{"formula": "Cu2SnSiAs4", "sg": "I-4", "xc": "DFT (r2SCAN)", "absorption of a small sphere in water (400 to 700 nm) [μm²/μm³]": 14, "absorption of a small sphere in water (700 to 1350 nm) [μm²/μm³]": 13}
{"formula": "AsAu3Ca2", "sg": "Fmmm, orthorhombic", "xc": "DFT (r2SCAN)", "field gradient Vzz (As) [×10²¹ V/m²]": -12.5, "field gradient's asymmetry (As)": 0.00, "quadrupole coupling size (As) [MHz]": 93.8, "highest NQR line (As) [MHz]": 46.9}
{"formula": "CaLaPt10Sb2", "sg": "R-3, rhombohedral", "xc": "DFT (r2SCAN)", "density [g/cm³]": 15.1}
{"formula": "La2MgNSn", "sg": "P4/mmm, tetragonal", "xc": "DFT (r2SCAN)", "nearest neighbours (Mg–N) [Å]": 2.24, "nearest neighbours (La–N) [Å]": 2.58, "nearest neighbours (La–Sn) [Å]": 3.42}
{"formula": "GaHfIr2", "sg": "I4/mmm, tetragonal", "xc": "DFT (r2SCAN)", "bulk modulus [GPa]": 236}
{"formula": "C6H6Br2Cl2CuN4", "sg": "C2/c, monoclinic", "xc": "hybrid DFT (HSE06)", "sizes of the largest moments within atomic spheres (Cu) [μB]": 0.64}
{"formula": "CuGa2NiSr2", "sg": "Ibam, orthorhombic", "xc": "DFT (r2SCAN)", "nearest neighbours (Ni–Ga) [Å]": 2.42, "nearest neighbours (Cu–Ga) [Å]": 2.51, "nearest neighbours (Sr–Cu) [Å]": 3.15}
{"formula": "BaCu2P2", "sg": "I4/mmm, tetragonal", "xc": "DFT (r2SCAN)", "formation energy [eV/atom]": -0.58}
{"formula": "CaNiMoO(PO4)2", "sg": "Pnma", "xc": "r2SCAN+U", "nearest neighbours (P–O) [Å]": 1.52, "nearest neighbours (Mo–O) [Å]": 1.84, "nearest neighbours (Ni–O) [Å]": 2.05, "nearest neighbours (Ca–O) [Å]": 2.34}
{"formula": "Ac3Co2LiO9", "sg": "P-3m1, trigonal", "xc": "r2SCAN+U", "energy above hull [meV/atom]": 0.0, "density [g/cm³]": 8.96, "formation energy with spin-orbit coupling [eV/atom]": -2.591}
{"formula": "Ac(OH)3", "sg": "P63/m", "xc": "r2SCAN + spin-orbit coupling", "valence spin splitting [meV]": 0.00, "valence spin splitting coefficient α [eV Å]": 0.00, "conduction spin splitting [meV]": 0.00, "conduction spin splitting coefficient α [eV Å]": 0.00}
{"formula": "VHCl4", "sg": "C2/c", "xc": "r2SCAN+U+rVV10 shifted to the HSE06 gap", "refractive index at long wavelengths": 1.82, "electronic permittivity": 3.31, "refractive index at 589 nm": 1.88, "birefringence at long wavelengths": 0.085, "birefringence at 589 nm": 0.103, "Abbe number": 12}